At the r2SCAN meta-GGA level, interfacial Au in the Ru(0001)/Ti-TiN(111) coincidence interface (Ti-terminated TiN) (one impurity atom per 1.01 nm², near-coincidence match of 16:13 surface cells, in-plane rotation 13.9°, misfit accommodated by straining TiN 0.3% and 0.3%) (remark: not checked against measurements; an idealized interface, with no sites tried inside the TiN; the conductor would break within itself first) shows a solute free-surface segregation energy, TiN fracture surface vs bulk Ru substitutional site (negative if favourable) of -2.22 eV.